Simulation summary

formula, system, method, remark, result
Ga2O3 in the amorphous phase, "O atom (bonded to 3 Ga at 1.84 to 1.91 Å) (the higher in coupling of 2 such), defect-free, quenched sample 1", DFT (r2SCAN), such values missed their lab check; a learned potential made the glass, oxygen-17 quadrupolar coupling C_Q 5.51 MHz; asymmetry parameter η of the electric field gradient tensor 0.25
amorphous InGaZnO4 of low density (4.75 g/cm³), "O atom (bonded to 2 In and 1 Ga at 1.81 to 2.15 Å), defect-free, quenched sample 7", LAK on r2SCAN geometries, such values missed their lab check; a learned potential made the glass, oxygen-17 quadrupolar coupling C_Q -3.72 MHz
"amorphous mixed oxide of indium, gallium and zinc in the atomic proportions 1:3:2", "O atom (bonded to 2 Ga and 2 Zn; 3.46 Å from the defect) at an O vacancy holding two H (charge +2; as one H on metal and a hydroxyl; the missing O was bonded to 2 In and 1 Ga; nearest metals Ga at 1.9 Å, In at 2.1 Å, In at 2.2 Å, Ga at 3.2 Å and Ga at 3.2 Å)", HSE06 on r2SCAN geometries, such values missed their lab check; a learned potential made the glass, oxygen-17 quadrupolar coupling C_Q -2.04 MHz
"amorphous mixed oxide of indium, gallium and zinc in the atomic proportions 1:2:1", "O atom (bonded to 2 Ga and 1 Zn at 1.85 to 2.03 Å), defect-free, quenched sample 4", r2SCAN with semicore states, such values missed their lab check; a learned potential made the glass, oxygen-17 quadrupolar coupling C_Q 5.62 MHz
"amorphous mixed oxide of indium, gallium and zinc in the atomic proportions 1:1:4", "O atom (bonded to 1 In, 1 Ga and 2 Zn at 1.84 to 2.41 Å), defect-free, quenched sample 3", r2SCAN with semicore states, such values missed their lab check; a learned potential made the glass, oxygen-17 quadrupolar coupling C_Q 1.53 MHz
"amorphous mixed oxide of indium, gallium and zinc in the atomic proportions 5:1:6", "O atom (bonded to 1 In and 3 Zn; 2.81 Å from the defect) at interstitial H (charge -1; as H on metal; nearest metals Zn at 1.9 Å, In at 2.0 Å, In at 2.2 Å, Zn at 3.2 Å and Ga at 3.3 Å)", LAK on r2SCAN geometries, "such values missed their lab check; a learned potential made the glass; usually not the lowest form at this charge; the sign means little, as η is near 1", oxygen-17 quadrupolar coupling C_Q 1.85 MHz
"amorphous mixed oxide of indium, gallium and zinc in the atomic proportions 2:1:1", "O atom (bonded to 2 In and 2 Zn at 1.95 to 2.17 Å), defect-free, quenched sample 6", HSE06 on r2SCAN geometries, such values missed their lab check; a learned potential made the glass, oxygen-17 quadrupolar coupling C_Q -2.37 MHz
"amorphous mixed oxide of indium, gallium and zinc in the atomic proportions 4:1:1", "O atom (bonded to 3 In and 1 Ga; 2.41 Å from the defect) at an O vacancy (charge 0; the missing O was bonded to 2 In and 1 Ga; nearest metals In at 1.6 Å, In at 1.8 Å, Ga at 2.8 Å, In at 3.2 Å and In at 3.9 Å)", HSE06 on r2SCAN geometries, such values missed their lab check; a learned potential made the glass; includes a lasting rearrangement of the glass, oxygen-17 quadrupolar coupling C_Q 3.61 MHz
"amorphous mixed oxide of indium, gallium and zinc in the atomic proportions 1:3:6", "O atom (bonded to 3 Zn at 1.87 to 1.92 Å), defect-free, quenched sample 1", LAK on r2SCAN geometries, "such values missed their lab check; a learned potential made the glass; the sign means little, as η is near 1", oxygen-17 quadrupolar coupling C_Q -2.58 MHz
"amorphous mixed oxide of indium, gallium and zinc in the atomic proportions 3:1:2", "O atom (bonded to 2 In, 1 Ga and 1 Zn; 2.82 Å from the defect) at an O vacancy holding one H (charge +1; as H on metal; the missing O was bonded to 1 In, 1 Ga and 2 Zn; nearest metals Zn at 2.0 Å, Zn at 2.0 Å, In at 2.5 Å, Ga at 2.9 Å and Ga at 3.2 Å)", DFT (r2SCAN), "such values missed their lab check; a learned potential made the glass; the sign means little, as η is near 1", oxygen-17 quadrupolar coupling C_Q 3.41 MHz; asymmetry parameter η of the electric field gradient tensor 0.96
"amorphous mixed oxide of indium, gallium and zinc in the atomic proportions 1:1:2", "O atom (bonded to 1 Ga and 3 Zn at 1.90 to 2.08 Å), defect-free, quenched sample 2", DFT (r2SCAN), such values missed their lab check; a learned potential made the glass, oxygen-17 quadrupolar coupling C_Q -1.37 MHz; asymmetry parameter η of the electric field gradient tensor 0.85
"amorphous mixed oxide of indium, gallium and zinc in the atomic proportions 3:1:1", "O atom (bonded to 2 In and 1 Ga at 1.82 to 2.23 Å), defect-free, quenched sample 4", HSE06 on r2SCAN geometries, "such values missed their lab check; a learned potential made the glass; the sign means little, as η is near 1", oxygen-17 quadrupolar coupling C_Q 3.23 MHz
"amorphous mixed oxide of indium, gallium and zinc in the atomic proportions 4:2:3", "O atom (bonded to 1 In, 1 Ga and 2 Zn at 1.87 to 2.20 Å), defect-free, quenched sample 4", r2SCAN with semicore states, "such values missed their lab check; a learned potential made the glass; the sign means little, as η is near 1", oxygen-17 quadrupolar coupling C_Q -2.14 MHz
amorphous gallium-zinc oxide (1:1 Ga:Zn), "O atom (bonded to 2 Ga and 1 Zn; 3.30 Å from the defect) at an O vacancy holding two H (charge 0; as two H on metals; the missing O was bonded to 2 Ga and 1 Zn; nearest metals Ga at 1.8 Å, Zn at 1.9 Å, Ga at 2.2 Å, Zn at 3.2 Å and Ga at 3.2 Å)", DFT (r2SCAN), such values missed their lab check; a learned potential made the glass, oxygen-17 quadrupolar coupling C_Q 5.27 MHz; asymmetry parameter η of the electric field gradient tensor 0.82
amorphous In-Ga oxide (In:Ga = 3:1), "O atom (bonded to 4 In; 2.87 Å from the defect) at an O vacancy (charge 0; the missing O was bonded to 4 In; nearest metals In at 1.8 Å, In at 2.2 Å, In at 2.3 Å, In at 2.4 Å and Ga at 3.6 Å)", HSE06 on r2SCAN geometries, such values missed their lab check; a learned potential made the glass, oxygen-17 quadrupolar coupling C_Q 3.15 MHz
"amorphous mixed oxide of indium, gallium and zinc in the atomic proportions 2:2:1", "O atom (bonded to 3 Zn at 1.87 to 1.93 Å), defect-free, quenched sample 2", HSE06 on r2SCAN geometries, such values missed their lab check; a learned potential made the glass, oxygen-17 quadrupolar coupling C_Q 4.92 MHz
In2O3 in the amorphous phase, "O atom (neighbours In at 2.08 Å (which has 4 O), In at 2.19 Å (4 O), In at 2.24 Å (5 O), In at 2.29 Å (7 O); 2.55 Å from the defect) at an O vacancy (charge 0; the missing O was bonded to 3 In; nearest metals In at 1.8 Å, In at 1.8 Å, In at 2.5 Å, In at 3.4 Å and In at 3.7 Å)", DFT (r2SCAN), such values missed their lab check; a learned potential made the glass, oxygen-17 quadrupolar coupling C_Q -3.37 MHz; asymmetry parameter η of the electric field gradient tensor 0.52
amorphous indium-zinc oxide (1:1 In:Zn), "O atom (bonded to 2 In and 2 Zn; 3.06 Å from the defect) at an O vacancy (charge 0; the missing O was bonded to 3 In; nearest metals In at 1.8 Å, In at 1.9 Å, In at 2.7 Å, Zn at 3.0 Å and Zn at 3.3 Å)", DFT (r2SCAN), such values missed their lab check; a learned potential made the glass, oxygen-17 quadrupolar coupling C_Q 2.98 MHz; asymmetry parameter η of the electric field gradient tensor 0.69
amorphous indium-gallium oxide (1:1 In:Ga), "O atom (bonded to 2 In and 1 Ga; 2.87 Å from the defect) at interstitial H (charge -1; as H on metal; nearest metals Ga at 1.8 Å, In at 2.0 Å, In at 2.7 Å, In at 3.1 Å and In at 3.4 Å)", LAK on r2SCAN geometries, "such values missed their lab check; a learned potential made the glass; usually not the lowest form at this charge; includes a lasting rearrangement of the glass; the sign means little, as η is near 1", oxygen-17 quadrupolar coupling C_Q -3.24 MHz
amorphous gallium-zinc oxide (1:2 Ga:Zn), "O atom (bonded to 4 Zn; to 1 Ga and 2 Zn without the defect; 3.77 Å from the defect) at an O vacancy holding one H (charge -1; as H on metal; the missing O was bonded to 2 Ga and 2 Zn; nearest metals Ga at 1.8 Å, Zn at 2.6 Å, Zn at 2.8 Å, Zn at 3.3 Å and Zn at 3.4 Å)", DFT (r2SCAN), "such values missed their lab check; a learned potential made the glass; metals trap two of the electrons, and in HSE06 such forms are almost never as stable as charge +1; includes a lasting rearrangement of the glass", oxygen-17 quadrupolar coupling C_Q 2.54 MHz; asymmetry parameter η of the electric field gradient tensor 0.87
"amorphous mixed oxide of indium, gallium and zinc in the atomic proportions 10:1:1", "O atom (bonded to 4 In at 2.15 to 2.23 Å), defect-free, quenched sample 1", HSE06 on r2SCAN geometries, "such values missed their lab check; a learned potential made the glass; the sign means little, as η is near 1", oxygen-17 quadrupolar coupling C_Q -1.93 MHz
amorphous Ga-Zn oxide (Ga:Zn = 1:5), "O atom (bonded to 1 Ga and 2 Zn; 2.90 Å from the defect) (the higher in coupling of 2 such) at an O vacancy holding one H (charge -1; as H on metal; the missing O was bonded to 1 Ga and 2 Zn; nearest metals Zn at 1.8 Å, Zn at 2.1 Å, Zn at 2.7 Å, Zn at 2.7 Å and Ga at 2.9 Å)", LAK on r2SCAN geometries, "such values missed their lab check; a learned potential made the glass; metals trap two of the electrons, and in HSE06 such forms are almost never as stable as charge +1; the sign means little, as η is near 1", oxygen-17 quadrupolar coupling C_Q -4.25 MHz